Task: estimate the r2SCAN meta-GGA result for the Ba-Pd-Zn compound BaPd2Zn2 (I4/mmm).
Answer: ε″ (interband, 3 eV) 9.1 and ε″ (interband, 5 eV) 3.2

Task: estimate the r2SCAN meta-GGA result for MgPd3Au2 (Cmmm).
Answer: ε″ (interband, 3 eV) 10 and ε″ (interband, 5 eV) 4.9

Task: estimate the r2SCAN meta-GGA result for MgTa5C6 (C2/m).
Answer: ε″ (interband, 3 eV) 8.1 and ε″ (interband, 5 eV) 12

Task: estimate the r2SCAN meta-GGA result for the Mg-Pd-Sn compound MgPd4Sn (C2/m).
Answer: ε″ (interband, 3 eV) 8.4 and ε″ (interband, 5 eV) 5.3

Q: What does r2SCAN meta-GGA give for C1 Cl5 Sc4 (C2/m)?
A: The ε″ (interband, 0.5 eV) is 4.4, the ε″ (interband, 0.75 eV) is 5.0, the ε″ (interband, 1 eV) is 3.3, the ε″ (interband, 1.25 eV) is 2.4, the ε″ (interband, 1.5 eV) is 3.8 and the ε″ (interband, 2 eV) is 7.7.

Q: What does r²SCAN+rVV10 give for Ag1 Se1 Te2 (R3m)?
A: The ε″ (interband, 3 eV) is 4.7 and the ε″ (interband, 5 eV) is 3.0.

Task: estimate the r2SCAN meta-GGA result for YPdZnIn (F-43m).
Answer: ε″ (interband, 0.5 eV) 17, ε″ (interband, 0.75 eV) 17, ε″ (interband, 1 eV) 30, ε″ (interband, 1.25 eV) 34, ε″ (interband, 1.5 eV) 38 and ε″ (interband, 2 eV) 14

Q: What does r2SCAN meta-GGA give for NaHg (Cmcm)?
A: The ε″ (interband, 0.5 eV) is 91, the ε″ (interband, 0.75 eV) is 50, the ε″ (interband, 1 eV) is 16, the ε″ (interband, 1.25 eV) is 8.2, the ε″ (interband, 1.5 eV) is 6.8 and the ε″ (interband, 2 eV) is 2.7.